Computed values

* splitting of the silicon model compound SiF₃-Si(SiH₃)₃ at the Si-Si bond by the OH⁻ anion in water, 3 additional explicit water molecules, 1 M etchant, associative mechanism: r2SCAN-D4/SMD//B3LYP-D4 (remark: this method missed its lab check) Gibbs free energy barrier at 25 °C (largest rise from the reactants or any preceding minimum) 34.8 kJ/mol, per-bond log10 TST rate (rate in s⁻¹) for 1 M etchant at T = 25 °C 6.7
* aqueous cleavage of the Si-O bond of Si(OSi(OH)3)2(OH)-OSi(OH)3 (a cluster model of SiO2) by H3PO4, 3 additional explicit water molecules, 1 M etchant, associative mechanism: LC-ωPBE-D3(BJ)/SMD//B3LYP-D4 (remark: this method missed its lab check) Gibbs free energy barrier at 25 °C (largest rise from the reactants or any preceding minimum) 66.8 kJ/mol, per-bond log10 TST rate (rate in s⁻¹) for 1 M etchant at T = 25 °C 1.1
* rupture of the silicon–carbon bond of the low-k organosilicate model compound Si(OH)₃-CH₃ by HF in an aqueous medium, 1 extra explicit H2O, 1 M etchant, associative mechanism: PBE0-D3(BJ)/SMD//B3LYP-D4 (remark: this method missed its lab check) Gibbs free energy barrier at 25 °C (largest rise from the reactants or any preceding minimum) 170.8 kJ/mol, per-bond log10 TST rate (rate in s⁻¹) for 1 M etchant at T = 25 °C -17.1
* Si(NH₂)₃-NH₂ + H2O reaction in aqueous solution (Si–N cleavage, silicon nitride cluster model), 2 additional explicit water molecules, pure water, associative pathway, not the lowest one found: r2SCAN-D4/SMD//B3LYP-D4 (remark: this method missed its lab check; ωB97M-V's Si-N barriers are far below those from measured etch rates) Gibbs free energy barrier at 25 °C (largest rise from the reactants or any preceding minimum) 68.2 kJ/mol
* HCl-assisted oxidation by H₂O₂ in water of the Si-Ge bond in a Si(GeH₃)₃-GeH₃ cluster representing SiGe, +3 explicit H2O, [preassociated etchant] = 1 M, one-step oxidation: r2SCAN-D4/SMD//B3LYP-D4 (remark: this method missed its lab check; ωB97M-V's barriers for Ge and SiGe are far above those from measured etch rates) Gibbs free energy barrier at 25 °C (largest rise from the reactants or any preceding minimum) 98.7 kJ/mol, log₁₀(k_TST/s⁻¹) per bond (25 °C, [preassociated etchant] = 1 M) -4.5
* Ge-Ge bond-breaking attack of HF₂⁻(aq) on the Ge(GeH₃)(OH)₂-GeH₃ cluster model of germanium, 1 extra explicit H2O, 1 M etchant, associative mechanism: ωB97M-V/SMD//B3LYP-D4 (remark: this method missed its lab check; with so few waters the barrier may be far off; ωB97M-V's barriers for Ge and SiGe are far above those from measured etch rates) Gibbs free energy barrier at 25 °C (largest rise from the reactants or any preceding minimum) 112.8 kJ/mol, per-bond log10 TST rate (rate in s⁻¹) for 1 M etchant at T = 25 °C -7.0, log_10 of the second-order transition-state theory rate constant per bond in M⁻¹ s⁻¹ (25 °C, dilute limit) -7.0
* H₃PO₄-facilitated water attack on cluster-modeled SiGe (SiH(GeH₃)₂-OH) with Si-O bond rupture in an aqueous medium, 3 additional explicit water molecules, 1 M etchant, associative mechanism: PBE0-D3(BJ)/SMD//B3LYP-D4 (remark: this method missed its lab check) Gibbs free energy barrier at 25 °C (largest rise from the reactants or any preceding minimum) 69.2 kJ/mol, per-bond log10 TST rate (rate in s⁻¹) for 1 M etchant at T = 25 °C 0.7
* reaction in which H₃PO₄ cleaves the B–O bond of the borosilicate glass model fragment B(OH)₂-OSi(OH)₃ in an aqueous medium, plus 4 explicit H2O, etchant conc. 1 M, proceeding associatively on a path other than the lowest found: LC-ωPBE-D3(BJ)/SMD//B3LYP-D4 (remark: this method missed its lab check) Gibbs free energy barrier at 25 °C (largest rise from the reactants or any preceding minimum) 59.7 kJ/mol
* aqueous cleavage of the Si-F bond of Si(SiH3)3-F (a cluster model of silicon after a halogen's etch) by HO2⁻ (keeping its O-O bond), 3 additional explicit water molecules, 1 M etchant, associative mechanism: r2SCAN-D4/SMD//B3LYP-D4 (remark: this method missed its lab check; another of the molecules may react from a side branch more easily) Gibbs free energy barrier at 25 °C (largest rise from the reactants or any preceding minimum) 34.4 kJ/mol, per-bond log10 TST rate (rate in s⁻¹) for 1 M etchant at T = 25 °C 6.8
* aqueous cleavage of the Si-O bond of Si((CH2)3NH2)(OH)2-OSiH3 (a cluster model of a low-k film or a silane's monolayer) by acid hydrolysis with H3O⁺, plus 3 explicit H2O, etchant conc. 1 M, proceeding associatively on a path other than the lowest found: r2SCAN-D4/SMD//B3LYP-D4 (remark: this method missed its lab check) Gibbs free energy barrier at 25 °C (largest rise from the reactants or any preceding minimum) 85.0 kJ/mol
* aqueous cleavage of the Si-B bond of SiH2(OH)-BH3⁻ (a cluster model of boron-doped silicon) by water (helped by H3PO4), microsolvated by 3 additional H2O, c(etchant) = 1 mol/L, direct path without an adduct: ωB97M-V/C-PCM//B3LYP-D4 (remark: this method missed its lab check) Gibbs free energy barrier at 25 °C (largest rise from the reactants or any preceding minimum) 72.8 kJ/mol, per-bond log10 TST rate (rate in s⁻¹) for 1 M etchant at T = 25 °C 0.0
* the aqueous cleavage of the Si-Si bond of SiF-Si at a corner of a ten-atom cage cut from silicon and capped with H, as on a (111) face (a cluster model of silicon) by NH2O⁻, 3 further explicit waters, etchant at 1 mol/L, associative path: r2SCAN-D4/SMD//B3LYP-D4 (remark: this method missed its lab check) Gibbs free energy barrier at 25 °C (largest rise from the reactants or any preceding minimum) 56.9 kJ/mol, per-bond log10 TST rate (rate in s⁻¹) for 1 M etchant at T = 25 °C 2.8
* HF attack on a SiF₃-NHCH₃ cluster representing SiCN with Si–N bond rupture in aqueous medium, 3 additional explicit water molecules, 1 M etchant, associative mechanism: ωB97M-V/SMD//B3LYP-D4 (remark: this method missed its lab check; ωB97M-V's Si-N barriers are far below those from measured etch rates) Gibbs free energy barrier at 25 °C (largest rise from the reactants or any preceding minimum) 77.9 kJ/mol, per-bond log10 TST rate (rate in s⁻¹) for 1 M etchant at T = 25 °C -0.9
* aqueous oxidation of the Si-Si bond of Si(BH3⁻)(SiH3)(OH)-SiH3 (a cluster model of silicon with boron) by H2O2, 3 further explicit waters, etchant at 1 mol/L, a second alternative to the lowest path found, multistep oxidation: PBE0-D3(BJ)/SMD//B3LYP-D4 (remark: this method missed its lab check; rough, as a constrained structure stands in for a saddle) Gibbs free energy barrier at 25 °C (largest rise from the reactants or any preceding minimum) 119.1 kJ/mol
* H₂F₃⁻-mediated Si–O bond scission in the SiO₂ model cluster Si(OH)₂F-OSi(OH)₃ in water, 3 additional explicit water molecules, 1 M etchant, associative mechanism: PBE0-D3(BJ)/SMD//B3LYP-D4 (remark: this method missed its lab check) Gibbs free energy barrier at 25 °C (largest rise from the reactants or any preceding minimum) 38.2 kJ/mol, per-bond log10 TST rate (rate in s⁻¹) for 1 M etchant at T = 25 °C 6.1
* aqueous reaction Si(NHSiH₃)F₂-NHSiH₃ + H₂PO₄⁻ (Si–N scission, SiN_x cluster model), plus 3 explicit H2O, etchant conc. 1 M, proceeding associatively on a path other than the lowest found: ωB97M-V/SMD//B3LYP-D4 (remark: this method missed its lab check; ωB97M-V's Si-N barriers are far below those from measured etch rates) Gibbs free energy barrier at 25 °C (largest rise from the reactants or any preceding minimum) 38.9 kJ/mol